Simulation summary

crystal; symmetry; system; theory; result
Sc3B4O; P63/mmc; (0001) surface; DFT-r2SCAN; surface energy σ 2.02 J/m^2
CaP3NOF18; P1; -; DFT-HSE06; theoretical Eg 4.38 eV